{"formula": "tin vanadium oxide SnVO4", "sg": "Cmmm", "case": "(010) surface plane", "xc": "r2SCAN", "surface energy [J/m²]": 0.9}